Simulation summary

## reduced-density amorphous InGaZnO4 (ρ = 4.75 g cm⁻³), metal with a share of the trapped electrons at an O vacancy (charge 0)
r²SCAN results
remark: such values missed their lab check; a learned potential made the glass; some sites aren't minima in HSE06; some sites include a lasting rearrangement of the glass
mean abs(C_Q) of ⁷¹Ga for 18 sites with Ga as that atom: 18.1 MHz
⁷¹Ga nuclear quadrupole coupling constant C_Q (smallest absolute value, 18 sites with Ga in that position): 10.0 MHz
maximum absolute ⁷¹Ga quadrupolar coupling constant C_Q among 18 sites where that atom is Ga: 27.1 MHz
std. dev. (1σ) of abs(C_Q) for ⁷¹Ga over 18 sites where the atom is Ga: 6.2 MHz